First-principles data

Calculations on lithium replacing magnesium (LiMg) in CsLaMgTe₃ in Cmcm with DFT-r2SCAN yield a room-temperature spectral width of the acceptor emission of 0.44 eV.
With the study of a defect (r2SCAN, along one configuration coordinate), we obtain for carbon replacing nitrogen (CN) in thorium nitride fluoride (ThNF) in Pnma a room-temperature spectral width of the acceptor emission of 0.49 eV and a Huang-Rhys factor of the defect of 12.6.
With the study of a defect (r2SCAN, along one configuration coordinate), we obtain for Ni on Cu's site in LiCuZnSiS4 in I-4 a room-temperature spectral width of the acceptor emission of 0.29 eV and a Huang-Rhys factor of the defect of 6.8.
With the study of a defect (r2SCAN, along one configuration coordinate), we obtain for tellurium replacing iodine (TeI) in Al₂PI₃ in I-42d a room-temperature spectral width of the acceptor emission of 0.35 eV and a Huang-Rhys factor of the defect of 12.9.
With the study of a defect (r2SCAN+rVV10, along one configuration coordinate), we obtain for Ge on As's site in In2AlAs3 in I-4m2 a room-temperature spectral width of the acceptor emission of 0.16 eV.
Calculations on nickel replacing copper (NiCu) in LiCuBeSnS₄ in I-4 with the study of a defect (r2SCAN, along one configuration coordinate) yield a room-temperature spectral width of the acceptor emission of 0.27 eV and a Huang-Rhys factor of the defect of 5.8.
Calculations on selenium replacing bromine (SeBr) in Sr₃SbBr₃ in Pm-3m with the study of a defect (r2SCAN, along one configuration coordinate) yield a room-temperature spectral width of the acceptor emission of 0.28 eV.
With the study of a defect (r2SCAN+rVV10, along one configuration coordinate), we obtain for palladium replacing silver (PdAg) in Ag₂Cd₂Be₂AlBS₈ in P-4 a room-temperature spectral width of the acceptor emission of 0.46 eV and a Huang-Rhys factor of the defect of 36.1.
Calculations on As on Se's site in SrGa2Se4 in Fddd with the study of a defect (r2SCAN, along one configuration coordinate) yield a room-temperature spectral width of the acceptor emission of 0.40 eV and a Huang-Rhys factor of the defect of 30.3.
With the study of a defect (r2SCAN, along one configuration coordinate), we obtain for boron replacing carbon (BC) in tetragonal barium cyanamide a room-temperature spectral width of the acceptor emission of 0.49 eV and a Huang-Rhys factor of the defect of 13.2.
Calculations on palladium replacing silver (PdAg) in CaAg₂SnO₄ in C2/c with the study of a defect (r2SCAN+rVV10, along one configuration coordinate) yield a room-temperature spectral width of the acceptor emission of 0.24 eV.
With the study of a defect (r2SCAN, along one configuration coordinate), we obtain for sodium replacing calcium (NaCa) in Ca₁₃Bi₃Se₄I₉ in R3 a room-temperature spectral width of the acceptor emission of 0.38 eV and a Huang-Rhys factor of the defect of 29.7.
With the study of a defect (r2SCAN+rVV10, along one configuration coordinate), we obtain for Sb on Te's site in HgCdTe2 in P42/m a room-temperature spectral width of the acceptor emission of 0.31 eV and a Huang-Rhys factor of the defect of 35.8.
With the study of a defect (r2SCAN+rVV10, along one configuration coordinate), we obtain for P on S's site in CdZn2BeS4 in I-42m a room-temperature spectral width of the acceptor emission of 0.36 eV and a Huang-Rhys factor of the defect of 10.7.
With the study of a defect (r2SCAN, along one configuration coordinate), we obtain for sodium replacing calcium (NaCa) in K₃Ca₁₂Bi₄Se₃I₃Br₆ in Pm-3n a room-temperature spectral width of the acceptor emission of 0.37 eV and a Huang-Rhys factor of the defect of 20.1.
With the study of a defect (r2SCAN, along one configuration coordinate), we obtain for potassium replacing barium (KBa) in Ba₃PtZrSe₂S₄ in Cc a room-temperature spectral width of the acceptor emission of 0.35 eV and a Huang-Rhys factor of the defect of 17.8.
Calculations on phosphorus replacing sulfur (PS) in Li₄MgZn₂S₅ in P-4m2 with DFT-r2SCAN yield a room-temperature spectral width of the acceptor emission of 0.46 eV.
With the study of a defect (r2SCAN, along one configuration coordinate), we obtain for nitrogen replacing oxygen (NO) in Cu₂InGaO₄ in P-3m1 a room-temperature spectral width of the acceptor emission of 0.23 eV.
With the study of a defect (r2SCAN+rVV10, along one configuration coordinate), we obtain for Sb on Te's site in LiAlTe2 in I-42d a room-temperature spectral width of the acceptor emission of 0.34 eV and a Huang-Rhys factor of the defect of 11.4.
With DFT-r2SCAN, we obtain for Te on I's site in KSr4P2I3 in Immm a room-temperature spectral width of the acceptor emission of 0.35 eV.
With the study of a defect (r2SCAN, along one configuration coordinate), we obtain for lithium replacing beryllium (LiBe) in anti-bixbyite beryllium nitride a room-temperature spectral width of the acceptor emission of 0.59 eV and a Huang-Rhys factor of the defect of 5.4.
With r2SCAN+rVV10, we obtain for sulfur replacing chlorine (SCl) in AlPaCl₈ in I-4 a room-temperature spectral width of the acceptor emission of 0.52 eV.
Calculations on potassium replacing barium (KBa) in BaPbS₂ in P2₁/c with the study of a defect (r2SCAN, along one configuration coordinate) yield a room-temperature spectral width of the acceptor emission of 0.37 eV and a Huang-Rhys factor of the defect of 17.0.
Calculations on arsenic replacing selenium (AsSe) in Zn₂Al₂Se₅ in P2₁ with the study of a defect (r2SCAN, along one configuration coordinate) yield a room-temperature spectral width of the acceptor emission of 0.44 eV and a Huang-Rhys factor of the defect of 23.5.
Calculations on silicon replacing phosphorus (SiP) in alpha-zinc diphosphide with the study of a defect (r2SCAN, along one configuration coordinate) yield a room-temperature spectral width of the acceptor emission of 0.23 eV and a Huang-Rhys factor of the defect of 4.6.
Calculations on zinc replacing indium (ZnIn) in CsInS₂ in C2/c with the study of a defect (r2SCAN, along one configuration coordinate) yield a room-temperature spectral width of the acceptor emission of 0.58 eV and a Huang-Rhys factor of the defect of 48.4.
With the study of a defect (r2SCAN+rVV10, along one configuration coordinate), we obtain for N on O's site in TiRuO3 in R-3 a room-temperature spectral width of the acceptor emission of 0.25 eV and a Huang-Rhys factor of the defect of 3.5.
Calculations on tellurium replacing iodine (TeI) in Al₂PI₂Br in I-42d with the study of a defect (r2SCAN, along one configuration coordinate) yield a room-temperature spectral width of the acceptor emission of 0.38 eV and a Huang-Rhys factor of the defect of 15.1.
With the study of a defect (r2SCAN, along one configuration coordinate), we obtain for Li on Mg's site in MgZnSe2 in Pmc21 a room-temperature spectral width of the acceptor emission of 0.39 eV and a Huang-Rhys factor of the defect of 19.4.
With the study of a defect (r2SCAN, along one configuration coordinate), we obtain for tellurium replacing iodine (TeI) in Li₂CuI₃ in Cmc2₁ a room-temperature spectral width of the acceptor emission of 0.31 eV and a Huang-Rhys factor of the defect of 9.2.
With DFT-r2SCAN, we obtain for nitrogen replacing oxygen (NO) in AlPaO₄ in I4₁/amd a room-temperature spectral width of the acceptor emission of 0.70 eV.
Calculations on As on Se's site in CaGeOSe2 in P212121 with the study of a defect (r2SCAN+rVV10, along one configuration coordinate) yield a room-temperature spectral width of the acceptor emission of 0.38 eV and a Huang-Rhys factor of the defect of 12.0.